Calculated properties

With an optimally tuned hybrid (PBE-based), we obtain for wurtzite-derived MoN4Zn3 a tuned share of exact exchange at short range of 15.1 % and a spread of the Wannier function that it's tuned on of 1.79 Å².